Compound  Symmetry  Method  Bulk modulus [GPa]
strontium gallium oxide (Sr₃GaO)  Pm3̄m, cubic  MACE-MPA-0 (machine-learned potential)  37